First-principles data

crystal, symmetry, case, method, remark, result
an extra Ga atom in amorphous Ta3N5, -, "charge +3, mean over cells' lowest sites", DFT-r2SCAN, this method missed its lab check; a learned potential made the glass, separation of the gallium atom from its closest neighbor 1.94 Å
silicon carbide (SiC), "F4̄3m, #216", "Si-site Ga at the Si core of the 90° Lomer dislocation, Burgers vector 1/2⟨110⟩, line along ⟨110⟩, glide plane (001), core structure: 5/7 ring, one defect per 12.3 Å of line", DFT-r2SCAN, the crystal between the cell's cores is strongly sheared, "nearest-neighbor distance of Ga at the dislocation core, charge state -1 2.03 Å; q_Löwdin(Ga) at the dislocation core, defect charge q = -1 0.50 e; distance of the lowest-energy site from the dislocation core centre, charge state -1 1.9 Å; excess Voronoi cell volume in the defect-free core at its preferred segregation site (charge state -1) 14.5 %"